{"formula": "interstitial H near the interface of orthorhombic HfO2(100) on amorphous SiO2", "case": "4.0 Å into the orthorhombic HfO2 from interface 2, bonded to 1 O at charge +1, bonded to 3 Hf at charge -2", "xc": "HISS", "remark": "one site in one model; shallow levels aren't counted", "favored charge state at EF = EV of orthorhombic HfO2 [e]": 1, "stable charge state with the Fermi level at the CBM of orthorhombic HfO2 [e]": -1}